TASK predicts that the (110) surface of ordered Mg0.5Hg0.5Se (space group I-42d) (8.5 Å thin film) has an electron affinity χ of 3.61 eV.
r2SCAN gives the (100) surface of Ge1 Ni3 (space group I4/mmm) (3.6 Å thin film) a specific surface energy of 2.05 J/m^2.
PBEsol predicts that the (001) surface of Co2 Mn3 (space group C2/m) (11.6 Å thin film) (remark: doubtful) has a vacuum work function of 4.43 eV.
optB86b-vdW predicts that the (100) surface of Ru1 Si1 Y1 (space group P4/nmm) (18.7 Å thin film) has a vacuum work function of 3.90 eV.
LDA predicts that the neutral V_As defect in As1 B4 P2 Sb1 (space group P-4m2) (32-atom host supercell, chemical potentials taken from the elemental phases) (remark: doubtful: it includes the strain energy of another functional's geometry) has an energy of formation of 5.43 eV.
r²SCAN+rVV10 gives a neutral Sr-on-Na antisite (site 1 of 2) in Na2SrSnCl6 (space group R3) (30-atom cell, from the pure elements) (remark: doubtful: it includes the strain energy of another functional's geometry) an energy of formation of -1.01 eV.
WC gives a (100) film of In8Al (about 10 Å thick) a DOS near EF (about ±0.2 eV) of 0.478 states/eV per atom.
PBEsol predicts that a neutral S-on-Pd antisite in PdGeS (space group Pca21) (24-atom cell) has a theoretical electronic gap between occupied and empty levels of 0.128 eV.
PBEsol predicts that the (100) surface of Mg2 Si1 Sn1 Sr1 (space group I4mm) (4.6 Å thin film) has a vacuum work function of 3.21 eV.
vdW-DF gives the neutral V_Pd defect (site 4 of 7) in Ni2 Pd13 (space group P-1) (supercell of 30 atoms, under nickel-rich conditions) (remark: doubtful: it includes the strain energy of another functional's geometry) an energy of formation of 0.74 eV.
PBEsol+DMFT gives the (100) surface of CrP2 (space group C2/m) (10.6 Å film) a largest long-lived d-shell local moment in the paramagnetic state of 0.361 μ_B, a maximum equal-time d-shell moment of 1.954 μ_B and a mass enhancement m*/m of 1.260.
HISS gives Cu1 Ga2 Te4 (space group I-42m) a theoretical VBM–CBM gap of 0.00 eV.
PET-OMat-S (machine-learned potential) predicts that the neutral Mn_Zn defect in Mn1 Zn4 Zr1 (space group F-43m) (24-atom host supercell, chemical potentials taken from the elemental phases) has an energy of formation of 0.20 eV.
HSE06 gives Mo substituting for Ir in IrGe4 (space group P3121) (1 in 6) a DOS near EF (about ±0.4 eV) of 0.253 states/eV per atom.
HSE06 gives Pb1 S2 Sn1 (space group P-3m1) (remark: doubtful: it includes the strain energy of another functional's geometry) a ΔEf of -0.46 eV/atom.
r2SCAN predicts that RuPtNi2 (space group I-4m2) has a DOS near EF (about ±0.2 eV) of 1.282 states/eV per atom and a mean Fermi velocity ⟨vF⟩ of 2.714 10⁵ m/s.